Simulation summary

hybrid DFT (HSE06) predicts that Sr3CaSb2O (Immm) has a calculated bandgap energy of 1.37 eV.
DFT (r2SCAN) gives TlBa2TeO6 (C2/m) a net magnetic moment μ of 0.00 μB per atom.
DFT (r2SCAN) predicts that ZrVO3(PO4) (C2/m) has a formation energy from the elements of -2.87 eV/atom.
r2SCAN, on the structure from HSE06 gives Na2B2O3(OH)2 (P2/c) an ε∞ (r2SCAN) of 2.32.
DFT (r2SCAN) gives K6MgO4 (P6_3mc) a volumetric mass density of 2.64 g/cm^3, a decomposition energy ΔEd (compound minus competing phases) of -16 meV/atom and a cohesive energy (E_coh) of 3.16 eV/atom.
DFT-PBEsol gives CaSeO2 (P1) a thermal pressure coefficient at room temperature (PBEsol) of 1.97 MPa/K.
DFT (r2SCAN) gives PbScO2F (P4mm) an average volume per atom of 14.6 Å³ per atom.
hybrid DFT (HSE06) gives Au2BrF (Cmm2) a calculated bandgap energy of 1.49 eV.
DFT (r2SCAN) gives half-Heusler TiPdSb (remark: the magnetic order is undecided) a net magnetic moment μ of 0.00 μB per atom.
r2SCAN+rVV10 gives BaSr2PbSe4 (Pmmm) an average volume per atom of 31.5 Å³ per atom.
DFT (r2SCAN) predicts that Nb2Ni (I4/mcm) has a hyperbolic bandwidth of 0.00 eV, a chroma C* of 4, a lightness index L* of 81, a redness (a*) of 2, a CIELAB b* of 3 and a minimum plasma frequency over polarization directions of 3.70 eV.
DFT-PBE predicts that Na3ScAg2 (P4/mmm) has an average volume per atom of 26.6 Å³ per atom.